crystal	space group	case	method	remark	heat of formation [eV per atom]
SnTa2Se6	No. 12	isolated sheet, layer count 1	LDA	doubtful: it includes the strain energy of another functional's geometry	-0.53